r2SCAN+SOC run on Ta2TiC3 (space group Pmmm), N_C center (site 2 of 4), 8.33% N doping finished: near-Fermi-level density of states (DOS, window half-width ≈ 0.4 eV) = 0.292 states/eV per atom
r2SCAN+rVV10 run on Pt2NiAl3 (space group P-4m2), Zn_Pt center, on 1 of 8 sublattice sites finished: near-Fermi-level density of states (DOS, window half-width ≈ 0.4 eV) = 0.496 states/eV per atom
DFT (PBEsol) run on MgScCo4B4 (space group P4/mmm), Ag_Mg center, on 1 of 4 sublattice sites finished: near-Fermi-level density of states (DOS, window half-width ≈ 0.4 eV) = 0.392 states/eV per atom
r2SCAN+rVV10 run on La2MnGaO6 (space group R-3) finished: near-Fermi-level density of states (DOS, window half-width ≈ 0.4 eV) = 0.174 states/eV per atom, spin polarisation near the Fermi level = 100 %, largest on-site spin moment = 3.511 Bohr magnetons
DFT (r2SCAN) run on C15 CaRh2, Ta_Ca center, on 1 of 8 sublattice sites finished: near-Fermi-level density of states (DOS, window half-width ≈ 0.4 eV) = 0.783 states/eV per atom
r2SCAN+SOC run on RhPt3Al4 (space group R3), Ir_Pt center, on 1 of 12 sublattice sites finished: near-Fermi-level density of states (DOS, window half-width ≈ 0.4 eV) = 0.411 states/eV per atom
SOGGA11 run on Nb3In (space group P4/mmm) finished: near-Fermi-level density of states (DOS, window half-width ≈ 0.4 eV) = 0.644 states/eV per atom
DFT (r2SCAN) run on BaSc4Ga5 (space group P4/mmm) finished: near-Fermi-level density of states (DOS, window half-width ≈ 0.4 eV) = 0.551 states/eV per atom
vdW-DF3-opt2 run on SrAuAl4Ge2 (space group R-3m), V_Sr (q = 0) center, 32-site supercell finished: near-Fermi-level density of states (DOS, window half-width ≈ 0.4 eV) = 0.283 states/eV per atom
DFT (r2SCAN) run on HfRhNiZn (space group I-4m2) finished: near-Fermi-level density of states (DOS, window half-width ≈ 0.4 eV) = 0.363 states/eV per atom
hybrid DFT (HSE06) run on Nb2V3Al (space group R-3m), Al_Nb (q = 0) center, 24-site supercell finished: near-Fermi-level density of states (DOS, window half-width ≈ 0.4 eV) = 0.728 states/eV per atom
MS0 run on ordered Zr0.5Ti0.5CuSi2 (space group P4mm) finished: near-Fermi-level density of states (DOS, window half-width ≈ 0.4 eV) = 0.390 states/eV per atom
r2SCAN+rVV10 run on 1T-TaS2 (space group P-3m1), Na_Ta center, 25% Na doping finished: near-Fermi-level density of states (DOS, window half-width ≈ 0.4 eV) = 0.198 states/eV per atom
hybrid DFT (HSE06) run on ordered AlAs0.125P0.375Sb0.5 (space group R-3m) finished: near-Fermi-level density of states (DOS, window half-width ≈ 0.4 eV) = 0.300 states/eV per atom
DFT (PBEsol) run on Hf3Si2 (space group P4/mbm), Pb_Si center, on 1 of 12 sublattice sites finished: near-Fermi-level density of states (DOS, window half-width ≈ 0.4 eV) = 0.641 states/eV per atom
BEEF-vdW run on VPt2Pd6 (space group Fmmm), Vac_Pd (q = 0) center (next to 8 Pd, 2 Pt and 2 V), 27-site supercell finished: near-Fermi-level density of states (DOS, window half-width ≈ 0.4 eV) = 1.028 states/eV per atom
DFT (PBEsol) run on ScZrS (space group P4/nmm) finished: near-Fermi-level density of states (DOS, window half-width ≈ 0.4 eV) = 0.798 states/eV per atom
DFT (r2SCAN) run on Sc3RuPt2 (space group P4/mmm), V_Sc (q = 0) center (14-fold site), 24-site supercell (remark: doubtful) finished: near-Fermi-level density of states (DOS, window half-width ≈ 0.4 eV) = 0.349 states/eV per atom
r2SCAN+SOC run on Pt9AuCu2 (space group P4/mmm), V_Pt (q = 0) center (site 4 of 4), 48-site supercell finished: near-Fermi-level density of states (DOS, window half-width ≈ 0.4 eV) = 0.876 states/eV per atom
EV93 run on HfRh2Zn (space group P4/mmm) finished: near-Fermi-level density of states (DOS, window half-width ≈ 0.4 eV) = 0.182 states/eV per atom
DFT (r2SCAN) run on MgPd4Zn2Ga (space group P4/mmm), V_Zn (q = 0) center (next to 4 Ga and 8 Pd), 32-site supercell finished: near-Fermi-level density of states (DOS, window half-width ≈ 0.4 eV) = 0.275 states/eV per atom
DFT (r2SCAN) run on Sc2SbSe (space group Pnma) finished: near-Fermi-level density of states (DOS, window half-width ≈ 0.4 eV) = 0.491 states/eV per atom
hybrid DFT (HSE06) run on Sr3TaGa2O9 (space group P-3m1), Si_Ga center, on 1 of 4 sublattice sites finished: near-Fermi-level density of states (DOS, window half-width ≈ 0.4 eV) = 0.278 states/eV per atom
DFT (PBEsol) run on TiAl2 (space group Cmmm), Sb_Al center (site 1 of 3), on 1 of 24 sublattice sites finished: near-Fermi-level density of states (DOS, window half-width ≈ 0.4 eV) = 0.478 states/eV per atom
mBEEF run on Ta6PdPt (space group Pm-3) (remark: doubtful: the average over energy may be far from the value at the Fermi level itself, and can even change the other way) finished: near-Fermi-level density of states (DOS, window half-width ≈ 0.4 eV) = 0.922 states/eV per atom
DFT (LDA) run on MgLa2Sn9 (space group P4/mmm), neutral Mg-on-La antisite, 24-atom cell finished: near-Fermi-level density of states (DOS, window half-width ≈ 0.4 eV) = 0.508 states/eV per atom
HLE17 run on AlSnS2 (space group R-3m), neutral S vacancy, 28-atom cell finished: near-Fermi-level density of states (DOS, window half-width ≈ 0.4 eV) = 0.121 states/eV per atom
vdW-DF-cx run on TiVN2 (space group P4/mmm) finished: near-Fermi-level density of states (DOS, window half-width ≈ 0.4 eV) = 0.655 states/eV per atom, Voigt–Reuss–Hill shear modulus = 185.8 GPa, Young's modulus (Voigt–Reuss–Hill average) = 464.0 GPa, VRH Poisson's ratio = 0.249, isotropic aggregate VP = 9.762 km s⁻¹, S-wave velocity of the polycrystalline material = 5.645 km s⁻¹
r2SCAN+rVV10 run on IrCuAl6 (space group P4/mmm), Al_Ir (q = 0) center, 32-site supercell finished: near-Fermi-level density of states (DOS, window half-width ≈ 0.4 eV) = 0.349 states/eV per atom
DFT (r2SCAN) run on Ti2VC3 (space group I4/mmm), N_C center (next to 5 Ti and 1 V), 16.7% N doping finished: near-Fermi-level density of states (DOS, window half-width ≈ 0.4 eV) = 0.389 states/eV per atom
DFT (PBEsol) run on Ag5Cu2 (space group I4/mmm) finished: near-Fermi-level density of states (DOS, window half-width ≈ 0.4 eV) = 0.277 states/eV per atom
DFT (PBEsol) run on MgLa2Pd3As4 (space group P-4m2) finished: near-Fermi-level density of states (DOS, window half-width ≈ 0.4 eV) = 0.350 states/eV per atom